Computed values

| compound | system | theory | remark | shortest bond from adsorbate Al to surface Si [angstrom] | shortest bond from adsorbate Cl to surface Si [angstrom] | largest Al-Cl bond length change, adsorbed minus free molecule [angstrom] | largest Al-C bond length change, adsorbed minus free molecule [angstrom] |
|---|---|---|---|---|---|---|---|
| AlMe2Cl adsorbed on bare Si(100), with buckled dimers (p(2×2)) | coverage 0.85 per nm², intact | r²SCAN+rVV10 | partly dissociated, with a bond stretched by over 18%; at best metastable, as a reacted form is lower in r2SCAN+rVV10 | 2.50 | 2.20 | 0.399 | 0.012 |